crystal  symmetry  system  theory  Seebeck coefficient with 10¹⁸ electrons per cm³ at 300 K from the bands alone [μV/K]  Seebeck coefficient with 10¹⁸ holes per cm³ at 300 K from the bands alone [μV/K]
PtI2  Pnnm  temperature: 300, doping: 18  a constant relaxation time in r2SCAN  -735  679